Simulation summary

the C14 Mn2Ta(10-10) surface (slab: large) was studied in RPBE, where its RPBE adsorption energy of CH3 equals 0.01 eV.